Computed values

film of P2₁/c La₂SiO₅(010) on F4̄3m ZnTe(110); r2SCAN+rVV10 with HSE06 band edges; valence band offset E_v(La₂SiO₅) − E_v(ZnTe): -2.11 eV; conduction band offset E_c(La₂SiO₅) − E_c(ZnTe): 2.10 eV
film of P3̄m1 ZrS₂(0001) on Fm3̄m ZrO₂(111); r2SCAN+rVV10 with HSE06 band edges; valence band offset E_v(ZrS₂) − E_v(ZrO₂): 0.494 eV; conduction band offset E_c(ZrS₂) − E_c(ZrO₂): -2.83 eV
film of Fm3̄m CaF₂(111) on R3̄m Sr₂NBr(0001); r2SCAN+rVV10 with HSE06 band edges; valence band offset E_v(CaF₂) − E_v(Sr₂NBr): -6.71 eV; conduction band offset E_c(CaF₂) − E_c(Sr₂NBr): -0.100 eV
film of P4̄m2 HgCdTe₂(100) [zincblende (110)] on Pnma YScO₃(001); r2SCAN+rVV10 with HSE06 band edges; valence band offset E_v(HgCdTe₂) − E_v(YScO₃): 2.22 eV; conduction band offset E_c(HgCdTe₂) − E_c(YScO₃): -3.65 eV
film of Fm3̄m LiF(100) on P3̄m1 Pr₂O₃(0001); r2SCAN+rVV10 with HSE06 band edges (remark: 4f levels left out); valence band offset E_v(LiF) − E_v(Pr₂O₃): -3.07 eV; conduction band offset E_c(LiF) − E_c(Pr₂O₃): 3.59 eV
film of I4/mmm Ca₄Sb₂O(001) on R3̄m MgCN₂(011̄2); r2SCAN+rVV10 with HSE06 band edges; valence band offset E_v(Ca₄Sb₂O) − E_v(MgCN₂): 2.94 eV; conduction band offset E_c(Ca₄Sb₂O) − E_c(MgCN₂): -0.723 eV
film of P4/nmm SnO(001) on P3̄1m SrSb₂O₆(101̄2); r2SCAN+rVV10 with HSE06 band edges; valence band offset E_v(SnO) − E_v(SrSb₂O₆): 3.80 eV; conduction band offset E_c(SnO) − E_c(SrSb₂O₆): -0.814 eV
film of I4/mmm Bi₂O₂Te(103) on P6₃mc BeO(101̄0); r2SCAN+rVV10 with HSE06 band edges; valence band offset E_v(Bi₂O₂Te) − E_v(BeO): 3.16 eV; conduction band offset E_c(Bi₂O₂Te) − E_c(BeO): -6.23 eV
Fm-3m NaBr(100) on I-42d CuInSe2(110), fit 3; r2SCAN+rVV10 with HSE06 band edges; valence band offset E_v(NaBr) − E_v(CuInSe₂): -2.10 eV; conduction band offset E_c(NaBr) − E_c(CuInSe₂): 2.49 eV
F-43m AlSb(110) on Pnma SnS(100); r2SCAN+rVV10 with HSE06 band edges; valence band offset E_v(AlSb) − E_v(SnS): 0.933 eV; conduction band offset E_c(AlSb) − E_c(SnS): 1.26 eV
film of Fm3̄m CaS(100) on F4̄3m CdTe(100); r2SCAN+rVV10 with HSE06 band edges; valence band offset E_v(CaS) − E_v(CdTe): -1.32 eV; conduction band offset E_c(CaS) − E_c(CdTe): 0.785 eV
film of Fm3̄m NaF(100) on P6₃/mmc WS₂(0001), lattice match 2; r2SCAN+rVV10 with HSE06 band edges; valence band offset E_v(NaF) − E_v(WS₂): -3.29 eV; conduction band offset E_c(NaF) − E_c(WS₂): 4.04 eV
P21 HfZrO4(001) [ferroelectric hafnia (100)] on Pnma LaBO3(101); r2SCAN+rVV10 with HSE06 band edges; valence band offset E_v(HfZrO₄) − E_v(LaBO₃): -0.374 eV; conduction band offset E_c(HfZrO₄) − E_c(LaBO₃): -1.39 eV
P-3m1 MgBr2(0001) on P-3m1 La2O3(0001); r2SCAN+rVV10 with HSE06 band edges; valence band offset E_v(MgBr₂) − E_v(La₂O₃): -2.03 eV; conduction band offset E_c(MgBr₂) − E_c(La₂O₃): -1.85 eV
Fm-3m NaF(100) on R-3m BaSiF6(11-20), fit 2; r2SCAN+rVV10 with HSE06 band edges; valence band offset E_v(NaF) − E_v(BaSiF₆): 1.00 eV; conduction band offset E_c(NaF) − E_c(BaSiF₆): -0.475 eV
film of P4₂/mnm MgF₂(100) on Fm3̄m CsH(100); r2SCAN+rVV10 with HSE06 band edges; valence band offset E_v(MgF₂) − E_v(CsH): -4.64 eV; conduction band offset E_c(MgF₂) − E_c(CsH): 1.77 eV
film of Fm3̄m NaI(100) on P3̄m1 Nd₂O₂Se(011̄1); r2SCAN+rVV10 with HSE06 band edges (remark: 4f levels left out); valence band offset E_v(NaI) − E_v(Nd₂O₂Se): -0.800 eV; conduction band offset E_c(NaI) − E_c(Nd₂O₂Se): 0.685 eV
film of I4̄2d AgGaTe₂(101) on F4̄3m CdTe(110); r2SCAN+rVV10 with HSE06 band edges; valence band offset E_v(AgGaTe₂) − E_v(CdTe): 0.259 eV; conduction band offset E_c(AgGaTe₂) − E_c(CdTe): 0.0263 eV
film of Pm3̄m BaSnO₃(110) on Pnma CaSnO₃(001); r2SCAN+rVV10 with HSE06 band edges; valence band offset E_v(BaSnO₃) − E_v(CaSnO₃): -0.00258 eV; conduction band offset E_c(BaSnO₃) − E_c(CaSnO₃): -1.63 eV
film of P4/nmm AgLaOS(001) on Fm3̄m YN(100); r2SCAN+rVV10 with HSE06 band edges; valence band offset E_v(AgLaOS) − E_v(YN): -0.582 eV; conduction band offset E_c(AgLaOS) − E_c(YN): 0.747 eV
film of Pnma CaSnO₃(001) on Imma MgB₇(010); r2SCAN+rVV10 with HSE06 band edges; valence band offset E_v(CaSnO₃) − E_v(MgB₇): -3.23 eV; conduction band offset E_c(CaSnO₃) − E_c(MgB₇): -1.18 eV
film of R3̄c InF₃(101̄4) on R3̄ BaSnF₆(011̄2); r2SCAN+rVV10 with HSE06 band edges; valence band offset E_v(InF₃) − E_v(BaSnF₆): 0.478 eV; conduction band offset E_c(InF₃) − E_c(BaSnF₆): -0.835 eV
film of Fm3̄m RbF(100) on I4₁/a BaMoO₄(001); r2SCAN+rVV10 with HSE06 band edges; valence band offset E_v(RbF) − E_v(BaMoO₄): -0.872 eV; conduction band offset E_c(RbF) − E_c(BaMoO₄): 1.35 eV
Fm-3m CaF2(111) on P4mm PbTiO3(100), fit 2; r2SCAN+rVV10 with HSE06 band edges; valence band offset E_v(CaF₂) − E_v(PbTiO₃): -3.67 eV; conduction band offset E_c(CaF₂) − E_c(PbTiO₃): 2.96 eV
film of F4̄3m CdSe(110) on R3m GeTe(112̄0); r2SCAN+rVV10 with HSE06 band edges; valence band offset E_v(CdSe) − E_v(GeTe): -1.44 eV; conduction band offset E_c(CdSe) − E_c(GeTe): -0.754 eV
film of Pm3̄m KMgF₃(100) on Fm3̄m BaO(100); r2SCAN+rVV10 with HSE06 band edges; valence band offset E_v(KMgF₃) − E_v(BaO): -3.96 eV; conduction band offset E_c(KMgF₃) − E_c(BaO): 2.61 eV
film of Fm3̄m KF(100) on P4/nmm CaHI(001); r2SCAN+rVV10 with HSE06 band edges; valence band offset E_v(KF) − E_v(CaHI): -1.29 eV; conduction band offset E_c(KF) − E_c(CaHI): 3.19 eV
film of P4mm BaTiO₃(100) on I4/mmm Rb₂HgO₂(001); r2SCAN+rVV10 with HSE06 band edges; valence band offset E_v(BaTiO₃) − E_v(Rb₂HgO₂): 0.944 eV; conduction band offset E_c(BaTiO₃) − E_c(Rb₂HgO₂): 0.836 eV
Fm-3m SrO(100) on R-3m NiBr2(0001); r2SCAN+rVV10 with HSE06 band edges; valence band offset E_v(SrO) − E_v(NiBr₂): 1.17 eV; conduction band offset E_c(SrO) − E_c(NiBr₂): 2.66 eV
film of Pnma Sn₂S₃(001) on C2/c Lu₂SiO₅(111̄); r2SCAN+rVV10 with HSE06 band edges; valence band offset E_v(Sn₂S₃) − E_v(Lu₂SiO₅): 2.55 eV; conduction band offset E_c(Sn₂S₃) − E_c(Lu₂SiO₅): -2.75 eV
Fd-3m Si(111) on I23 Bi12SiO20(110); r2SCAN+rVV10 with HSE06 band edges; valence band offset E_v(Si) − E_v(Bi₁₂SiO₂₀): 1.96 eV; conduction band offset E_c(Si) − E_c(Bi₁₂SiO₂₀): -0.295 eV
Fm-3m BaTe(100) on R-3m Bi2Se3(0001); r2SCAN+rVV10 with HSE06 band edges; valence band offset E_v(BaTe) − E_v(Bi₂Se₃): 0.823 eV; conduction band offset E_c(BaTe) − E_c(Bi₂Se₃): 2.65 eV